DFT results

We ran vdW-DF2 on TiRhCoAl (space group P4mm) and found that its average DOS within approximately ±0.4 eV of the Fermi level is 0.704 states/eV per atom.
We ran r2SCAN meta-GGA on orthorhombic Sn₂Cu₃Ag₃ (space group Pmm2, no. 25) and found that its average DOS within approximately ±0.4 eV of the Fermi level is 0.251 states/eV per atom.
We ran DFT (PBE) on CSi5 (space group C2/m) and found that its average DOS within approximately ±0.4 eV of the Fermi level is 0.139 states/eV per atom.
We ran PW91 on Co4AlFe3 (space group Im-3m) and found that its average DOS within approximately ±0.4 eV of the Fermi level is 0.558 states/eV per atom, its spin polarization near E_F is -28.73 % and its highest spin magnetic moment among all atomic sites is 2.801 Bohr magnetons.
When an Au dopant on a Mg site in hexagonal Pb₂Mg (space group P-6m2, no. 187) (25% Au) is calculated with DFT (PBE) (remark: doubtful), the average DOS within approximately ±0.4 eV of the Fermi level is 0.452 states/eV per atom.
We ran DFT (PBE) on a neutral B interstitial in cubic Ni₄MgCa (space group F-43m, no. 216) (24-atom cell) and found that its average DOS within approximately ±0.4 eV of the Fermi level is 0.795 states/eV per atom.
We ran DFT (PBEsol) on Au substituting for Pt in PtPdSi2 (space group Pmc21) (1 in 8) and found that its average DOS within approximately ±0.4 eV of the Fermi level is 0.270 states/eV per atom.
When an As dopant on a Si site (site 5 of 7) in monoclinic W₂Ta₂GeSi₇ (space group Cm, no. 8) (14.3% As) is calculated with DFT (PBE), the average DOS within approximately ±0.4 eV of the Fermi level is 0.267 states/eV per atom.
We ran DFT (PBE) on an As dopant on a Si site (next to 3 Hf, 4 Ir and 3 Si) in orthorhombic IrHfSi₂ (space group Pmn2₁, no. 31) (1 in 16) and found that its average DOS within approximately ±0.4 eV of the Fermi level is 0.405 states/eV per atom.
We ran LAK on WMoN2 (space group Pmm2) and found that its average DOS within approximately ±0.4 eV of the Fermi level is 0.512 states/eV per atom.
We ran r2SCAN meta-GGA on hexagonal Hg₃Li (space group P6₃/mmc, no. 194) (under +1.2% of biaxial strain in the (0001) plane) and found that its average DOS within approximately ±0.4 eV of the Fermi level is 0.294 states/eV per atom.
We ran r2SCAN meta-GGA on hexagonal WHfN₂ (space group P-6m2, no. 187) and found that its average DOS within approximately ±0.4 eV of the Fermi level is 0.143 states/eV per atom.
When a sheet of AlPS3 is calculated with RPBE (remark: doubtful), the average DOS within approximately ±0.4 eV of the Fermi level is 0.431 states/eV per atom.
When WZrMo2Se8 (space group Pmm2) is calculated with r2SCAN meta-GGA, the average DOS within approximately ±0.4 eV of the Fermi level is 0.293 states/eV per atom.
We ran DFT (PBEsol) on a C dopant on an As site (site 1 of 2) in orthorhombic In₄NAs₂Sb (space group Pmm2, no. 25) (25% C) and found that its average DOS within approximately ±0.4 eV of the Fermi level is 0.213 states/eV per atom.
We ran WC on a Hf dopant on a Zr site in orthorhombic TiZrSi₂ (space group Pmn2₁, no. 31) (under -3% of biaxial strain in the (001) plane (on the ordered crystal's own axes), 25% Hf) and found that its average DOS within approximately ±0.4 eV of the Fermi level is 0.357 states/eV per atom.
We ran DFT (PBE) on a neutral Ag-on-Cu antisite in rhombohedral Bi₂CuAgLi₄ (space group R3m, no. 160) (32-atom cell) (remark: doubtful) and found that its average DOS within approximately ±0.4 eV of the Fermi level is 0.106 states/eV per atom.
When rhombohedral SnCSi₆ (space group R3m, no. 160) is calculated with SCAN, the average DOS within approximately ±0.4 eV of the Fermi level is 0.100 states/eV per atom.
We ran optB88-vdW on rhombohedral Zr₆C₂PN (space group R3, no. 146) and found that its average DOS within approximately ±0.4 eV of the Fermi level is 0.634 states/eV per atom and its formation energy referenced to the R3c phases of Zr₃CN and Zr₃CP is 16.73 meV per atom.
We ran DFT (PBEsol) on S substituting for P (next to 6 Os and 3 Zr) in ZrOsP (space group P31m) (1 in 9) (remark: doubtful: the average over energy may be far from the value at the Fermi level itself, and can even change the other way) and found that its average DOS within approximately ±0.4 eV of the Fermi level is 0.461 states/eV per atom.
We ran DFT (PBE) on Zr substituting for Hf (site 1 of 2) in Hf4WC5 (space group R-3m) (1 in 12) and found that its average DOS within approximately ±0.4 eV of the Fermi level is 0.184 states/eV per atom.
When a Se dopant on a Sb site in trigonal GaInSbAs (space group P3m1, no. 156) (11.1% Se) is calculated with DFT-LDA, the average DOS within approximately ±0.4 eV of the Fermi level is 0.153 states/eV per atom.
When an O dopant on a N site in tetragonal CaN₂ (space group I4/mmm, no. 139) (1 in 16) is calculated with MS2, the average DOS within approximately ±0.4 eV of the Fermi level is 0.454 states/eV per atom.
When As (space group Cmce) is calculated with DFT-LDA, the average DOS within approximately ±0.4 eV of the Fermi level is 0.135 states/eV per atom.